Calculated properties

Mo(110) on Si3N4(10−10) (β-silicon nitride structure) was studied in r2SCAN+rVV10 with HSE06 band edges, where its electron barrier equals 3.00 eV.
the CoSi2/Si(110) interface, with interfacial Zn was studied in r2SCAN with HSE06 band edges (remark: this method failed its lab check), where its electron barrier equals 0.38 eV and its hole barrier equals 0.73 eV.